Calculated properties

Calculations on Pb2GeSi (space group R3m) with revPBE yield a density of states within about 0.2 eV of the Fermi level of 0.159 states/eV per atom and a mean Fermi velocity of 6.502 10⁵ m/s.

Calculations on zinc-blende SnGe with PBE+SOC (remark: doubtful) yield a density of states within about 0.2 eV of the Fermi level of 0.044 states/eV per atom.

Calculations on InGaNSb (space group R3m) (-1% biaxial strain in the (0001) plane) with r²SCAN+D3(BJ) yield a density of states within about 0.2 eV of the Fermi level of 0.172 states/eV per atom.

With LDA, we obtain for ZrHfSe3Te (space group P3m1) (+1% (0001) biaxial strain) a density of states within about 0.2 eV of the Fermi level of 0.189 states/eV per atom.